Computed values

Crystal  Space group  System  Method  Remark  Result  experimental value
TlSe-type InGaSe2  -  biaxial ε∥ = +1.2%, (001) plane  DFT-HSE06  -  theoretical smallest direct gap 0.403 eV; energy relative to the unstrained cell 1.238 meV/atom; mean in-plane stress, positive in tension 0.620 GPa  -
Hf2Zr2Se7Te  Cm, #8  -  DFT-r2SCAN  doubtful: the gap is so narrow that the bands may be crossed or inverted  theoretical band gap 0.10 eV  -
CoB  Pnma, #62  -  DFT-r2SCAN  -  bulk modulus 326 GPa  -
Pt5NiAs  P4/mmm, #123  -  PET-OMat-S (machine-learned potential)  -  formation energy -0.11 eV per atom  -
LiLuPtGe  F-43m, #216  -  HSEsol  -  theoretical smallest direct gap 1.188 eV; hole mass (harmonic mean over directions) 0.202 m_e  -
CrMn3Ni2  Amm2, #38  biaxial ε∥ = +2.4%, (001) plane  DFT (LDA)  -  density of states within about 0.2 eV of the Fermi level 1.410 states/eV per atom  -
CuZnO2  I4_1/amd, #141  -  SevenNet-l3i5 (machine-learned potential)  -  bulk modulus 172 GPa  -
TaNi2B4  Immm, #71  pressure: 1.5 GPa  DFT-r2SCAN  -  volume 8.5 Å³ per atom  -
SnSe  P21/m  -3% uniaxial strain along [100]  r²SCAN+rVV10  -  hole mass (harmonic mean over directions) 0.111 m_e; energy relative to the unstrained cell 1.308 meV/atom; uniaxial stress, positive in tension -0.524 GPa  unstrained SnSe (orthorhombic, Pnma): hole mass = 0.15 m_e (density-of-states)
TmAuGe  P63mc  -  SevenNet-l3i5 (machine-learned potential)  -  formation energy -0.81 eV per atom  -
In4GaAlN6  P3  -  DFT-r2SCAN  -  hole mass (harmonic mean over directions) 0.305 m_e  -
Zr4P  Pm-3m, #221  -  RPA@r²SCAN  -  formation energy -0.33 eV per atom  -
VTi5ZrN7  R3m, #160  -  SevenNet-l3i5 (machine-learned potential)  -  lowest optical phonon at the zone centre (negative if imaginary) 82.10 cm⁻¹  -
Ba2CdSe2F2  P-4m2, #115  -  PET-MAD-S 1.6 (machine-learned potential)  -  shear modulus (Hill average) 25.00 GPa; Young's modulus (Hill average) 63.52 GPa; elastic constant C11 89.44 GPa; elastic constant C12 18.69 GPa; elastic constant C13 35.01 GPa; elastic constant C33 60.44 GPa  -
SrGa4Ge3  P4/mmm  -  DFT-HSE06  -  volume 22.0 Å³ per atom  -
Cs2HgSe2  C2/m, #12  -  DFT-r2SCAN  -  formation energy -1.02 eV per atom  -
CuTiNS  R-3m, #166  -  PET-OMat-S (machine-learned potential)  -  lowest optical phonon at the zone centre (negative if imaginary) 82.06 cm⁻¹  -
Y4SeTe5  C2/m, #12  -  MACE-MPA-0 (machine-learned potential)  -  formation energy -1.47 eV per atom  -
Ge7Si  Cm  +0.75% uniaxial strain along [100]  rSCAN  -  energy relative to the unstrained cell 0.564 meV/atom; uniaxial stress, positive in tension 1.118 GPa  -
La4Al2O  I4/mmm, #139  constrained to the La4In2O lattice  DFT (LDA)  -  density of states within about 0.2 eV of the Fermi level 0.887 states/eV per atom  -
TiMn2Fe5  I4/mmm, #139  -  DFT-PBEsol  doubtful: it relaxed to a cell whose proportions differ from the given one's by over 8%  theoretical band gap 0.00 eV  -
Sr2RuRhO6  R-3, #148  -  DFT-r2SCAN  -  largest spin moment on one atom 1.844 μB  -
CdMgS2  Cmc21  -  DFT-HSE06  -  density 3.714 g/cm³; mean distance to the nearest neighbour 2.464 Å; lattice constant a 3.786 Å; lattice constant b 15.33 Å; lattice constant c 6.188 Å  -
HfSTe  R-3m, #166  -  rev-vdW-DF2  -  density 7.128 g/cm³; mean distance to the nearest neighbour 2.655 Å; lattice constant a 3.768 Å; lattice constant c 38.45 Å; mean distance from the Hf site to its 3 nearest neighbours 2.536 Å  -